Ni4PtSn in P6/mmm by r²SCAN -> absorptive part of the interband relative permittivity at 0.5 eV 72, absorptive part of the interband relative permittivity at 0.75 eV 50, absorptive part of the interband relative permittivity at 1 eV 36, absorptive part of the interband relative permittivity at 1.25 eV 32, absorptive part of the interband relative permittivity at 1.5 eV 25, absorptive part of the interband relative permittivity at 2 eV 20
La4In5Ge2 in P2/m by r²SCAN -> absorptive part of the interband relative permittivity at 3 eV 11, absorptive part of the interband relative permittivity at 5 eV 8.3
CuMn3O8 in R-3m by r2SCAN+U+rVV10 -> absorptive part of the interband relative permittivity at 3 eV 7.5, absorptive part of the interband relative permittivity at 5 eV 6.5
LaPaPt2Ge2 in P-3m1 by r²SCAN -> absorptive part of the interband relative permittivity at 0.5 eV 71, absorptive part of the interband relative permittivity at 0.75 eV 35, absorptive part of the interband relative permittivity at 1 eV 28, absorptive part of the interband relative permittivity at 1.25 eV 23, absorptive part of the interband relative permittivity at 1.5 eV 17, absorptive part of the interband relative permittivity at 2 eV 14